Within DFT (PBE), an atomically thin sheet of CuGeO2 (fixed CuSnO2 cell) (remark: doubtful) is found to have an electronic density of states near the Fermi level (within about 0.2 eV) of 0.257 states/eV per atom.